Calculations on TiNiCoAl (F-43m) (at 8 GPa) with HSE yield a lowest optical phonon frequency at Γ (imaginary shown as negative) of 161.1 cm^-1.
Calculations on 3R-Lu₂CCl₂ (at 3 GPa) with r²SCAN+D3(BJ) yield a lowest optical phonon frequency at Γ (imaginary shown as negative) of 97.03 cm^-1.
With HISS, we obtain for YNiB₂ (Amm2) (at 2 GPa) a lowest optical phonon frequency at Γ (imaginary shown as negative) of 149.3 cm^-1.
Calculations on 1T-TaS₂ (+2.4% uniaxial strain along [11-20]) with rVV10 yield a lowest optical phonon frequency at Γ (imaginary shown as negative) of 197.9 cm^-1.
With SevenNet-l3i5 (machine-learned potential), we obtain for Rb₂P₂SO₅ (Imm2) a lowest optical phonon frequency at Γ (imaginary shown as negative) of -64.01 cm^-1.
With GGA-PBEsol, we obtain for BaSr₃Zn₂ (P4mm) (-1% uniaxial strain along [001]) a lowest optical phonon frequency at Γ (imaginary shown as negative) of 33.67 cm^-1.
Calculations on ZnO (P3m1) (+1.2% biaxial strain in the (0001) plane) with Tersoff (force field) yield a lowest optical phonon frequency at Γ (imaginary shown as negative) of 87.00 cm^-1.
Calculations on Ca2Co2BSi (Immm) with HSE yield a lowest optical phonon frequency at Γ (imaginary shown as negative) of 94.86 cm^-1.
With r²SCAN, we obtain for CdZn₆S₇ (R3m) a lowest optical phonon frequency at Γ (imaginary shown as negative) of 31.77 cm^-1.
With r²SCAN+D3(BJ)-ATM, we obtain for SrPdBi2O6 (R3) a lowest optical phonon frequency at Γ (imaginary shown as negative) of 62.60 cm^-1, an average ε∞ of 6.967 and a mean long-wavelength refractive index of 2.639.
With HSE, we obtain for CdZnSeTe (I2₁2₁2₁) a lowest optical phonon frequency at Γ (imaginary shown as negative) of 48.37 cm^-1.
Calculations on Cu₂HgBr₂I₂ (P1) with PET-OMat-S (machine-learned potential) yield a lowest optical phonon frequency at Γ (imaginary shown as negative) of 32.66 cm^-1.
Calculations on ZnZr₃ (P6̄m2) with PET-OMat-S (machine-learned potential) yield a lowest optical phonon frequency at Γ (imaginary shown as negative) of 56.43 cm^-1.
Calculations on Tl₂Se (P3̄m1) with HSE yield a lowest optical phonon frequency at Γ (imaginary shown as negative) of 44.46 cm^-1.
Calculations on GdGaO₃ (R3̄c) with MACE-MPA-0 (machine-learned potential) yield a lowest optical phonon frequency at Γ (imaginary shown as negative) of -55.44 cm^-1.
Calculations on Hf₄AuSiC₂ (P6̄m2) with GGA-PBEsol yield a lowest optical phonon frequency at Γ (imaginary shown as negative) of 49.30 cm^-1, a phonon contribution to the basal-plane electrical resistivity at 300 K of 26.08 μΩ cm, a phonon-limited electrical resistivity ρc at 300 K of 91.16 μΩ cm, an e-ph coupling constant of 0.402 and an average distance an electron travels between collisions at 300 K of 5.698 nm.